Al2BaC2 in #38; HSE; calculated electronic band gap: 1.27 eV
Er12Os7 in P-3; r²SCAN; formation energy from the elements: -0.38 eV per atom
Al2LiMg (110) surface in #139; r²SCAN; surface formation energy: 0.84 J/m²
B4AsP3 in Pmn21; r²SCAN; calculated electronic band gap: 1.16 eV
C41Si39 in #81; HSE; theoretical density: 3.25 g/cm3; E_compound − E_competing phases: 40 meV per atom
TiCoPo in F-43m; r²SCAN; net magnetization: 0.00 Bohr magnetons per atom
NaS3Y2 in #164; GGA-PBEsol; theoretical density: 3.84 g/cm3; DOS(EF): 0.22 per eV per atom
Br5Mg2PZn2 in #11; r²SCAN; calculated Eg^dir: 1.04 eV
BaPdSe2 in #63; HSE; calculated Eg^dir: 1.16 eV; calculated band gap including spin-orbit coupling: 1.11 eV
pyrochlore Er2O7Pt2; r²SCAN (remark: 4f moments left out); net magnetization: 0.00 Bohr magnetons per atom
F3O3SeTa in #148; vdW-DF-cx; formation energy from the elements: -2.23 eV per atom
N4Ta3Ti in #187; r²SCAN; calculated electronic band gap: 0.00 eV